transition-state theory on rev-vdW-DF2//r2SCAN+rVV10 predicts that the reaction OH* + aniline → NHPh* + H2O on SiOCH model surface of methylated a-SiO2 (2.8 Si-CH3/nm², 1.4 OH/nm²) (cell footprint 1.45 nm², gas pressure set to 10 Pa) (remark: this method missed its lab check on sticking probabilities; one patch of a glass that a learned potential made; the slab may have a lower form; with estimated vibrations) has a log10 of the net turnover frequency in s⁻¹ at 150 °C, neglecting competing reactions of -11.6, a log10 of the net turnover frequency in s⁻¹ at 250 °C, neglecting competing reactions of -9.7, a log10 of the net turnover frequency in s⁻¹ at 350 °C, neglecting competing reactions of -8.4 and a log10 of the net turnover frequency in s⁻¹ at 450 °C, neglecting competing reactions of -7.4.

transition-state theory on optB88-vdW//r2SCAN+rVV10 predicts that the reaction Hf(OiPr)4 → C12H27HfO4* + H* (by C-H scission; Hf(OiPr)4 = tetraisopropoxohafnium) at a full inhibitor layer of aniline (bound by aniline → C6H6N* + ½ H2; 1.9 per nm²) on clean Ru(0001) surface (cell footprint 1.57 nm², gas pressure set to 10 Pa) (remark: not checked against measurements; an unconfirmed saddle; assumes that the H is carried off; with estimated vibrations) has a log10 of the net turnover frequency in s⁻¹ at 150 °C, neglecting competing reactions of 0.8, a log10 of the net turnover frequency in s⁻¹ at 250 °C, neglecting competing reactions of 3.1 and a log10 of the net turnover frequency in s⁻¹ at 350 °C, neglecting competing reactions of 3.8.

transition-state theory on HSE06-D3(BJ)//r2SCAN+rVV10 gives the reaction [C5H7O2]* + Hf(NEtMe)4 → NEtMe* + [C5H7O2]Hf(NEtMe)3* (Hf(NEtMe)4 = tetrakis(ethylmethylamido)hafnium) at a full inhibitor layer of acetylacetone (enol) (bound by Hacac + OH* → C5H7O2* + H2O; 3.3 per nm²) on amorphous HfO2 with 6.7 OH per 100 Å² of surface (cell footprint 1.19 nm², gas pressure set to 10 Pa) (remark: not checked against measurements; a higher saddle may lie on the way; a product has no bond to the surface, and might desorb; an unconfirmed saddle; crowded by its periodic images; one patch of a glass that a learned potential made; with estimated vibrations) a log10 of the net turnover frequency in s⁻¹ at 150 °C, neglecting competing reactions of -29.9, a log10 of the net turnover frequency in s⁻¹ at 250 °C, neglecting competing reactions of -25.6 and a log10 of the net turnover frequency in s⁻¹ at 350 °C, neglecting competing reactions of -22.6.

transition-state theory on r2SCAN+rVV10 predicts that the reaction [C2H5O]* + Mo(cht)(CO)3 → [C2H5O]Mo(cht)(CO)2* + CO (Mo(cht)(CO)3 = tricarbonyl(cycloheptatriene)molybdenum) at a full inhibitor layer of ethanol (bound by EtOH + OH* → C2H5O* + H2O; 5.4 per nm²) on amorphous Al2O3 with 7.2 OH per 100 Å² of surface (cell footprint 1.11 nm², gas pressure set to 10 Pa) (remark: not checked against measurements; a spectator ligand has slipped on or left its metal; an unconfirmed saddle; one patch of a glass that a learned potential made; the separated products may be too high; the slab has a lower form; with estimated vibrations) has a log10 of the net turnover frequency in s⁻¹ at 150 °C, neglecting competing reactions of -24.1, a log10 of the net turnover frequency in s⁻¹ at 250 °C, neglecting competing reactions of -20.0 and a log10 of the net turnover frequency in s⁻¹ at 350 °C, neglecting competing reactions of -17.1.

transition-state theory on r2SCAN+rVV10 gives the reaction Hf(MeCp)2Me(OMe) → Hf(MeCp)2(OMe)* + Me* (Hf(MeCp)2Me(OMe) = methoxo(methyl)bis(methylcyclopentadienyl)hafnium) at a full inhibitor layer of butanal (bound by butanal → C4H7O* + ½ H2; 4.0 per nm²), less one molecule per cell, on clean W(110) surface (cell footprint 1.48 nm², gas pressure set to 10 Pa) (remark: not checked against measurements; from a constrained structure, not a true saddle; the inhibitors move aside, over an unknown barrier; the product can fall back, so it assumes a further step that takes 1 s; with estimated vibrations) a log10 of the net turnover frequency in s⁻¹ at 150 °C, neglecting competing reactions of -32.6, a log10 of the net turnover frequency in s⁻¹ at 250 °C, neglecting competing reactions of -29.7 and a log10 of the net turnover frequency in s⁻¹ at 350 °C, neglecting competing reactions of -27.7.

transition-state theory on ωB97M-V//r2SCAN+rVV10 gives the reaction O-H* + Mo(NtBu)2(NMe2)2 → O-Mo(NtBu)(NHtBu)(NMe2)2* (Mo(NtBu)2(NMe2)2 = bis(tert-butylimido)bis(dimethylamido)molybdenum) on β-Si3N4(0001) with 6.0 OH/nm² and 6.0 NH/nm² (cell footprint 1.50 nm², gas pressure set to 10 Pa) (remark: r2SCAN+rVV10 missed its lab check on sticking probabilities; a lower path may exist; the product can fall back, so it assumes a further step that takes 1 s; the slab has a lower form; with estimated vibrations) a log10 of the net turnover frequency in s⁻¹ at 150 °C, neglecting competing reactions of -3.7, a log10 of the net turnover frequency in s⁻¹ at 250 °C, neglecting competing reactions of -6.4, a log10 of the net turnover frequency in s⁻¹ at 350 °C, neglecting competing reactions of -8.2 and a log10 of the net turnover frequency in s⁻¹ at 450 °C, neglecting competing reactions of -9.5.

transition-state theory on rev-vdW-DF2//r2SCAN+rVV10 gives the reaction [C6H6N]* + SiH2I2 → I* + [C6H6N]SiH2I at a full inhibitor layer of aniline (bound by aniline → C6H6N* + ½ H2; 5.4 per nm²) on clean Cu(111) surface (cell footprint 1.48 nm², gas pressure set to 10 Pa) (remark: not checked against measurements; a lower path may exist; from a constrained structure, not a true saddle; the final products' energy is unknown; with estimated vibrations) a log10 of the net turnover frequency in s⁻¹ at 250 °C, neglecting competing reactions of -42.8, a log10 of the net turnover frequency in s⁻¹ at 400 °C, neglecting competing reactions of -33.0 and a log10 of the net turnover frequency in s⁻¹ at 550 °C, neglecting competing reactions of -26.8.

transition-state theory on rev-vdW-DF2//r2SCAN+rVV10 gives the reaction [C5H7O2]* + Ru(EtCp)2 → EtCp* + [C5H7O2]Ru(EtCp)* (Ru(EtCp)2 = bis(ethylcyclopentadienyl)ruthenium) at a full inhibitor layer of acetylacetone (enol) (bound by Hacac → C5H7O2* + ½ H2; 3.4 per nm²), less one molecule per cell, on bare TiN(100) (1.78 nm² cell, gas at 10 Pa) (remark: not checked against measurements; a structure isn't fully relaxed; from a constrained structure, not a true saddle; its electronic state is in doubt; the final products' energy is unknown; with estimated vibrations) a log10 of the net turnover frequency in s⁻¹ at 150 °C, neglecting competing reactions of -52.1, a log10 of the net turnover frequency in s⁻¹ at 250 °C, neglecting competing reactions of -42.3 and a log10 of the net turnover frequency in s⁻¹ at 350 °C, neglecting competing reactions of -35.6.